perovskite SrHfS3(100) (Pnma), 10.6 Å thick film / vdW-DF3-opt1 / VBM depth below vacuum 6.19 eV